B2O3 (space group C2) / r2SCAN+rVV10 / formation energy -2.52 eV per atom [experiment: B2O3 (phase not stated): formation enthalpy -1272.8 kJ/mol (298 K, crystalline)]
monoclinic NbOBrF (space group #5) / r2SCAN+rVV10 / formation energy -2.34 eV per atom
tetragonal Li3Y2AgSi4 (space group #115) / r²SCAN / formation energy -0.53 eV per atom
monoclinic RbTl2BSe3 (space group #11) / r2SCAN+rVV10 / formation energy -0.63 eV per atom